DFT results

Task: estimate the r2SCAN result for Ge2 Hf1 O8 Zr1 in P2 (+1.12% shear strain between [010] and [001]).
Answer: average electron effective mass 0.50 m0

Task: estimate the PBEsol result for Hf1 O8 Si2 Sn1 in I-4m2 (-0.5% uniaxial strain along [001]).
Answer: cell volume per atom 10.8 Å³ per atom

Q: What does RPBE give for Pb2TiMnO6 in P4/mmm?
A: The cell volume per atom is 12.4 Å³ per atom.

Task: estimate the MS2 result for Ba2 O6 Sn1 Ti1 in P4/mmm (at 6 GPa).
Answer: hole conductivity effective mass (directional harmonic mean) 1.428 m0

Q: What does PBE give for Nb1 S1 Te2 Y2 in P-3m1 (on the lattice of Y2SbTe2S)?
A: The mean density of states in a window of roughly ±0.2 eV centred on EF is 0.908 states/eV per atom.

Q: What does SCAN give for Bi1 Cl1 Mn1 S2 in C2/m (+3% biaxial strain in the (001) plane)?
A: The magnetization M is 1.00 Bohr magnetons per atom.

Task: estimate the PW91 result for a sheet of ZnGeI4.
Answer: ionization potential 5.62 eV

Task: estimate the GW (G₀W₀@PBE) result for bronze-phase TiO2.
Answer: calculated band gap Eg 4.41 eV
Experimentally, it has a band gap of 3.0 eV (TiO2 (B), n-type).

Task: estimate the r2SCAN+D3(BJ) result for Ge1 O8 Si3 in P3 (-1.5% biaxial strain in the (0001) plane, other dimensions held).
Answer: calculated band gap Eg 5.56 eV

Task: estimate the PBEsol result for Mo1 Si6 W2 in C2/m (+0.5% biaxial strain in the (001) plane).
Answer: strain energy per atom 1.075 meV per atom and half-trace of the in-plane stress tensor (compression negative) 2.668 GPa

Q: What does MACE-MPA-0 (machine-learned potential) give for Pt2PdNiSi4 in Pm?
A: The min. optical phonon freq. at Γ (imag. as negative) is 56.28 cm⁻¹.

Task: estimate the PBEsol result for L12 LaPd3 in Pm-3m.
Answer: formation enthalpy -0.79 eV/atom

Task: estimate the PBE result for C2 N3 Nb4 Ti1 in R-3m (at 2.5 GPa).
Answer: volumetric strain -0.841 %

Q: What does PBE+U give for Gd4 Li1 Sn15 in R-3m?
A: The magnetization M is 0.00 Bohr magnetons per atom.

Task: estimate the TPSS result for Ge1 Si5 in I-4m2 (at 4 GPa).
Answer: cell volume per atom 19.9 Å³ per atom

Q: What does r2SCAN give for LuScSi2O7 in C2?
A: The calculated band gap Eg is 5.26 eV.

Q: What does PBE0@PBE give for ZrCl4 in P2/c (-4.5% uniaxial strain along [010])?
A: The calculated lowest direct bandgap is 5.807 eV.

Q: What does PBEsol give for HfTiVN3 in I4mm (-0.5% biaxial strain in the (001) plane)?
A: The lattice parameter a is 3.017 Å, the length of lattice vector c is 12.95 Å, the volumetric mass density is 9.001 g/cm^3, the average nearest-neighbor distance ⟨dNN⟩ is 2.055 Å, the minimum distance from Ti to its nearest neighbors is 1.997 Å and the largest Ti–ligand distance in the first coordination shell is 2.297 Å.

Q: What does PBEsol give for Au1 Co1 Sn2 in P3m1?
A: The formation enthalpy is -0.17 eV/atom.

Task: estimate the MACE-MPA-0 (machine-learned potential) result for beta-Ga2O3 in C2/m.
Answer: formation enthalpy -2.02 eV/atom
Experimentally, it has a formation enthalpy of -1105 kJ/mol.

Task: estimate the r2SCAN result for Ca1 Pd5 Se1 in P4/mmm.
Answer: mean density of states in a window of roughly ±0.2 eV centred on EF 0.355 states/eV per atom

Task: estimate the HSE06@PBE result for a 2D form of Bi2 Br3 I3 (+2.4% uniaxial strain in its plane, at right angles to a shortest lattice vector).
Answer: calculated lowest direct bandgap 3.554 eV

Q: What does PET-OMat-S (machine-learned potential) give for Si2 Ti1 Zr1 in Pmn2_1 (+3% uniaxial strain along [100], other dimensions held)?
A: The strain energy per atom is 10.05 meV per atom and the σ (uniaxial, tension positive) is 6.618 GPa.

Q: What does SevenNet-l3i5 (machine-learned potential) give for B4 Co1 Ni2 Ru1 in Pm?
A: The cell volume per atom is 8.6 Å³ per atom.

Task: estimate the r2SCAN+D3(BJ) result for Nb1 Pt1 S1 Se3 in P3m1.
Answer: formation enthalpy -0.74 eV/atom

Q: What does PBEsol give for Cu7 Ni1 in Fm-3m?
A: The mean density of states in a window of roughly ±0.2 eV centred on EF is 0.321 states/eV per atom.

Q: What does PW91 give for a sheet of Mo2ReS3Se3 (-2% biaxial strain in its plane)?
A: The mean density of states in a window of roughly ±0.2 eV centred on EF is 0.512 states/eV per atom.

Task: estimate the SCAN result for Hf1 Mg1 Ti2 in Pmm2 (at 8 GPa).
Answer: mean density of states in a window of roughly ±0.2 eV centred on EF 1.155 states/eV per atom

Task: estimate the WC result for tetragonal Pt2Si (+2.4% biaxial strain in the (110) plane).
Answer: mean density of states in a window of roughly ±0.2 eV centred on EF 0.261 states/eV per atom and mean magnitude of the group velocity on the Fermi surface 10.35 10⁵ m/s

Q: What does optB88-vdW give for Ca1 Hf1 La2 in P-3m1?
A: The formation enthalpy is 0.20 eV/atom.

Q: What does HSE06@PBE give for alpha-GeTe in R3m?
A: The calculated lowest direct bandgap is 0.779 eV.

Q: What does PBE give for Hf1 Li2 Mo1 O6 in C2 (-0.8% biaxial strain in the (010) plane)?
A: The largest Hf–ligand distance in the first coordination shell is 2.122 Å and the perpendicular strain ε⊥ along the (010) normal is 0.296 %.